We ran rev-vdW-DF2 on Rh(acac)(CO)2 adsorbed on Rh(211) precovered with 7.9 NH per nm² (1.78 nm² cell, acac: acetylacetonate) (remark: this method missed its lab check on clean surfaces) and found that its adsorption energy, with more negative values meaning stronger binding is -1.83 eV.
We ran DD-r2SCAN on an O monovacancy in quartz-type germania (net spin 0 μB at charge +2 and 1 μB at charge +1) (remark: one charge is never the lowest (negative U); one vibration describes it poorly; an unsure charge correction; from an extrapolated curve; such barriers missed their lab check, and real ones can be far lower) and found that its Marcus electron-capture barrier, q = +2 is 0.00 eV and its activation barrier for capture of a hole at charge +1, Marcus model is 0.05 eV.